compound & space group & system & theory & result \\
\hline
Ti2VRuN4 & P-6m2, No. 187 & - & HSE06 & E_f -0.83 eV atom⁻¹ \\
Fe4PdPtB4 & P4/m, No. 83 & spin polarization neglected & PBEsol+SOC & average DOS within approximately ±0.4 eV of the Fermi level 1.161 states/eV per atom; ΔE relative to the FM-initialized calculation 154.4 meV per Fe atom \\